DFT results

InGaZnO4 (amorphous), interstitial H (charge 0; as H on metal; nearest metals Zn at 1.8 Å, Zn at 2.7 Å, Ga at 3.0 Å, Ga at 3.3 Å and Ga at 3.3 Å) | DFT-HSE06 (remark: not checked against measurements; a learned potential made the glass) | formation energy of this charge state above the mean of its two neighbours, positive if never stable, hydride only at -1 1.95 eV
amorphous In-Ga-Zn oxide (In:Ga:Zn = 4:2:3), interstitial H (charge 0; as H on metal; nearest metals In at 2.0 Å, In at 2.2 Å, Ga at 2.3 Å, In at 2.5 Å and In at 3.3 Å) | DFT-HSE06 (remark: not checked against measurements; a learned potential made the glass) | formation energy of this charge state above the mean of its two neighbours, positive if never stable, hydride only at -1 2.13 eV